Calculations on Al4 Cu2 Ni1 Ru1 (Pmmm) with r²SCAN yield a ρ(300 K) of 11.4 micro-ohm cm. With r²SCAN, we obtain for MnP-type NiSi (Pnma) (-2% uniaxial strain along [001]) a ρ(300 K) of 8.7 micro-ohm cm. When unstrained NiSi (Pnma) is measured, the resistivity is 20.2 μΩ cm (293 K). With PBEsol, we obtain for Ti2PtPdCu2Al2 (P-4m2) a ρ(300 K) of 88.1 micro-ohm cm. Calculations on ZrNb2Pt (P42/mmc) with r²SCAN yield a ρ(300 K) of 39.0 micro-ohm cm. Calculations on Al1 C1 Hf1 Zr1 (P$\bar{3}$m1) (at the lattice parameters of ZrNbAlC) with PBEsol yield a ρ(300 K) of 15.9 micro-ohm cm. Calculations on Al1 Si1 Y1 Zn2 (Imm2) with r²SCAN yield a ρ(300 K) of 35.0 micro-ohm cm. With PBEsol, we obtain for N1 W1 Zr1 (Imma) a ρ(300 K) of 24.3 micro-ohm cm. Calculations on ordered Al$_{0.5}$Ga$_{0.5}$Pd (Cmcm) (at the lattice parameters of MgPd$_2$Ga) with PBEsol yield a ρ(300 K) of 21.5 micro-ohm cm. Calculations on Sr2 Y1 (R$\bar{3}$m) (at the lattice parameters of Sr$_2$Ca) with PBEsol (remark: doubtful) yield a ρ(300 K) of 182.2 micro-ohm cm. With r²SCAN, we obtain for Ir1 Ru3 (Pmm2) a ρ(300 K) of 7.5 micro-ohm cm. Calculations on C1 N3 Nb2 Ti2 (Pm) with r²SCAN (remark: doubtful) yield a ρ(300 K) of 107.0 micro-ohm cm. With PBEsol, we obtain for Al2 Co3 Zn1 (P4/mmm) a ρ(300 K) of 5.2 micro-ohm cm. Calculations on In1 Nb1 Ru2 (Fm$\bar{3}$m) with PBEsol (remark: doubtful) yield a ρ(300 K) of 27.6 micro-ohm cm. Calculations on Al1 Cu1 Ni4 P1 (P4/mmm) (at the lattice parameters of PdNi$_4$AlP) with PBEsol yield a ρ(300 K) of 9.3 micro-ohm cm. Calculations on ordered Sr$_{0.5}$Ca$_{0.5}$Au (Amm2) with r²SCAN yield a ρ(300 K) of 18.2 micro-ohm cm. Calculations on Al1 Rh3 (I4/mmm) (at the lattice parameters of Ag$_3$Al) with PBEsol yield a ρ(300 K) of 146.7 micro-ohm cm. With r²SCAN, we obtain for C2 Hf1 Ta1 (R$\bar{3}$m) a ρ(300 K) of 16.7 micro-ohm cm. With PBEsol, we obtain for Ge2 Si2 Ta1 W1 (Cm) a ρ(300 K) of 14.9 micro-ohm cm. Calculations on Ag2 Ga2 Mg1 Sr1 (P$\bar{3}$m1) with PBEsol yield a ρ(300 K) of 15.6 micro-ohm cm. Calculations on Ir2 Nb1 Ru1 (P4/mmm) with r²SCAN yield a ρ(300 K) of 10.2 micro-ohm cm. Calculations on Ag5 Ge1 In1 (P4/mmm) with PBEsol yield a ρ(300 K) of 8.7 micro-ohm cm. With r²SCAN, we obtain for ordered Hf$_{0.5}$Ti$_{1.5}$CN (Pmmm) a ρ(300 K) of 21.8 micro-ohm cm. With PBEsol, we obtain for Mo1 Ta2 W4 (R$\bar{3}$m) a ρ(300 K) of 4.6 micro-ohm cm. Calculations on BaRhNiGa2 (I-4m2) with PBEsol yield a ρ(300 K) of 26.3 micro-ohm cm.